When orthorhombic VW2NbC4 (vanadium tungsten niobium carbide) (space group Cmmm, #65) is calculated with PET-MAD-S 1.6 (machine-learned potential), the volume is 10.2 Å³/atom.